Computed values

When gaseous MoCl5(py) (name: pentachloro(pyridine)molybdenum) is calculated with ωB97M-V//ωB97X-D3(BJ), the ΔE for cation relaxation from the neutral equilibrium structure is -0.18 eV and the ΔE for anion relaxation from the neutral equilibrium structure is -0.31 eV.

When gaseous WOCl4(py) (name: tetrachlorooxo(pyridine)tungsten) is calculated with ωB97M-V//ωB97X-D3(BJ), the ΔE for cation relaxation from the neutral equilibrium structure is -0.84 eV and the ΔE for anion relaxation from the neutral equilibrium structure is -0.26 eV.

We ran ωB97M-V//ωB97X-D3(BJ) on gaseous AsH2(NiPr2) (name: (diisopropylamino)arsine) (remark: the ion is at best metastable) and found that its ΔE for cation relaxation from the neutral equilibrium structure is -0.54 eV.

When gaseous Pd(OH)(dmap) (name: (1-dimethylamino-2-propoxo)(hydroxo)palladium) is calculated with ωB97M-V//ωB97X-D3(BJ) (remark: the ion is at best metastable), the ΔE for cation relaxation from the neutral equilibrium structure is -0.37 eV.